Computed values

[DFT-r2SCAN] amorphous InGaZnO4 quenched at 3 K/ps, O atom (bonded to 2 In and 1 Zn; 2.64 Å from the defect) at interstitial H (charge +1; as a hydroxyl; nearest metals Ga at 2.5 Å, Zn at 2.7 Å, Zn at 2.7 Å, In at 2.8 Å and Zn at 2.8 Å) (remark: not checked against measurements; a learned potential made the glass; without the cell's charged background, about 0.2 eV higher per unit of positive charge; with the core hole its sign may differ): initial-state O 1s core-level binding energy shift relative to the O average in the defect-free film = -0.20 eV, initial-state chemical shift of the O 1s XPS binding energy from the same atom's defect-free value = 0.04 eV
[HSE06 on r2SCAN+rVV10 geometries] vacuum-separated Hf0.5Zr0.5O2 (101) slab containing 8 cation planes and constructed from the non-centrosymmetric orthorhombic structure (space group Pca2_1), polar axis c, Hf and Zr in alternate planes, with 1 × (O replaced by N on the positive face and H⁺ added on the negative face) per 37 Å² cell (remark: this method missed its lab check; sensitive to the arrangement of H; the k-mesh can miss a band edge): bulk-referenced ionization potential of the positively polarized surface = 7.14 eV, depth of the bulk valence band maximum below the vacuum level of the negative polar face = 6.68 eV
[DFT-r2SCAN] C54-titanium disilicide, vacancy-nickel pair (V(Ti)–Ni(Ti)), in the lowest form on its migration path (remark: not checked against measurements): algebraically smallest eigenvalue of Pij, the elastic dipole tensor (positive if the crystal expands) = -14.1 eV, median of the three elastic dipole tensor eigenvalues (positive when the crystal tends to expand) = -8.7 eV, largest principal value of the elastic dipole tensor (positive for lattice expansion) = -4.3 eV
[r2SCAN on r2SCAN+rVV10 geometries] sp²-hybridized amorphous BN, one He atom, at one cell's bottleneck, in a ring of 8 B and 8 N atoms, centred 2.03 Å from the nearest atom of the undisturbed glass, closest contact He to B 2.17 Å (remark: not checked against measurements; the glass is a bond-switching model): permeation barrier (highest point on the lowest-barrier path through the glass, relative to the free gas) = 0.44 eV, activation energy for diffusion, from the most stable site to the top of the easiest path through the glass = 0.41 eV
[DFT-PBEsol] bcc-Mo(110)/F/bcc-Mo(110) with an interfacial F areal density of 12.5 nm⁻², listed from the bottom up, close-packed rows parallel (remark: the same calculation in r2SCAN missed its lab check; an idealized interface; a lower structure may exist): lowest work of separation over all cuts = 0.90 J/m2
[rev-vdW-DF2//r2SCAN+rVV10] Ge(001)-(2×1)-Cl surface, reaction SiH3(g) + Cl* → SiH3Cl(g) (abstraction by a radical) at a surface Ge atom, 2.56 nm² cell (remark: not checked against measurements; an electron probably moves on adsorption; the surface has already gained unpaired spins): adsorption energy prior to reaction, negative for binding = -1.01 eV
[harmonic transition-state theory on optB88-vdW//rev-vdW-DF2] reaction Ni(CH3N(CH3)CH2C(CH3)O)(dmap)* → Ni(dmap)* + CH3N(CH3)CH2C(CH3)O* on Ni/Si-terminated NiSi(111), dmap: 1-dimethylamino-2-propoxide (remark: the same calculation in rev-vdW-DF2 missed its lab check on barriers; the saddle has no imaginary mode on a rigid slab; the surface itself rearranges; further bonds break past the saddle): lg(k_fwd/s⁻¹) at 200 °C = 9.8, lg(k_fwd/s⁻¹) at 300 °C = 10.5, lg(k_fwd/s⁻¹) at 400 °C = 11.0, 300 °C reverse rate constant per site at unit coverages, log10(k/s⁻¹) = -4.6
[r2SCAN+rVV10] non-crystalline SiO2 with 4.1 surface OH per nm², reaction O-H* + O-Si(SiCl3)Cl2* → (O)2Si(SiCl3)Cl* + HCl (later ligand exchange; following O-H* + Si2Cl6 → O-Si(SiCl3)Cl2* + HCl; the grafted Si is bonded to one O of the surface; SiCl3 = trichlorosilyl), 1.45 nm² cell (remark: one patch of a glass that a learned potential made): TS distance between the H and Cl atoms that become bonded = 1.90 Å, TS distance between the Si and O atoms that become bonded = 1.88 Å, R(O-H) in the transition-state geometry, bond broken = 1.02 Å, R(Si-Cl) in the transition-state geometry, bond broken = 2.56 Å, lower bound on the imaginary mode frequency at the first-order saddle point = 93 cm-1